Computed values

Formula & Symmetry & Theory & Result \\
\hline
Eu(H$_2$PO$_4$)$_2$·H$_2$O & P$\bar{1}$ & r2SCAN+rVV10 shifted to the HSE06 gap & calculated absorption edge offset above E$_g$ 2.11 eV; direct optical absorption onset E$_{onset}$ at 10 μm⁻¹ 10.35 eV; linear absorption coefficient (direct transitions, 589 nm) 0.00 per μm; limiting efficiency of a 0.5-micrometre-thick solar cell based on the direct absorption spectrum 1.6 % \\
NaGaUO5 & C2/c & DFT (r2SCAN) & electron effective mass m$_n$* (density of states) 47 mₑ; CB effective density of states at 300 K 8.1e+21 cm⁻³; CB1–CB2 separation 0.00 eV; hole mass 2.4 mₑ; m$_{dh}$* 2.6 mₑ; 300 K effective density of valence-band states N$_V$ 1.1e+20 cm⁻³ \\
Sc$_3$C$_2$Sb & P6$_3$/mmc & DFT (r2SCAN) & cell volume per atom 16.6 Å³ per atom \\
C$_{32}$H$_{26}$O$_2$ & P$\bar{1}$ & r2SCAN+rVV10 shifted to the HSE06 gap & calculated absorption edge offset above E$_g$ 0.00 eV; direct optical absorption onset E$_{onset}$ at 10 μm⁻¹ 2.25 eV; linear absorption coefficient (direct transitions, 589 nm) 0.00 per μm; limiting efficiency of a 0.5-micrometre-thick solar cell based on the direct absorption spectrum 12.0 % \\
Mn$_6$Ni$_{16}$P$_7$ & Fm$\bar{3}$m & DFT (r2SCAN) & partial DOS of Mn 3d states at E$_F$ per eV and Mn atom 0.18; partial DOS of Ni 3d states at E$_F$ per eV and Ni atom 0.24; partial DOS of P 3p states at E$_F$ per eV and P atom 0.12 \\
Sr$_2$LaFe$_3$O$_9$ & P$\bar{3}$m1 & r2SCAN+U shifted to the HSE06 gap & n$_o$(589 nm) 1.79; refractive index along the c axis at 589 nm 1.84 \\
SrZnCr$_2$O$_8$ & R$\bar{3}$ & DFT (r2SCAN) & average net Bader charge per Sr atom 1.71 e; average net Bader charge per Zn atom 1.48 e; average net Bader charge per Cr atom 2.17 e; average net Bader charge per O atom -0.94 e \\
β-titanium phosphate dihydrogen phosphate & - & r2SCAN+rVV10 & Pugh's ratio B/G 1.38; longitudinal wave velocity 5.68 km/s; transverse sound velocity 3.45 km/s; mean sound velocity v$_m$ 3.81 km/s; Debye temperature θ$_D$ 503 K; κ$_L$,min 1.4 W/(m K) \\
LiRh$_4$In$_3$ & I4/mmm & DFT (r2SCAN) & average net Bader charge per Li atom 0.86 e; average net Bader charge per Rh atom -0.70 e; average net Bader charge per In atom 0.64 e \\
BaEu2PdO5 & P4/mbm & DFT (r2SCAN) & EFG tensor eigenvalue V$_{zz}$ for Ba -5.81 ×10²¹ V/m²; η$_Q$(Ba) 0.24; abs(C$_Q$) for Ba 33.2 MHz; highest-frequency Ba NQR line 16.8 MHz \\
HfCu$_3$Zn & P2$_1$/m & DFT (r2SCAN) & partial DOS of Hf 5d states at E$_F$ per eV and Hf atom 1.04; partial DOS of Cu 3d states at E$_F$ per eV and Cu atom 0.10; partial DOS of Zn 3d states at E$_F$ per eV and Zn atom 0.008 \\
RhPt3Bi4 & P2/m & DFT (r2SCAN) & elastic tensor component C$_{46}$ 0.6 GPa \\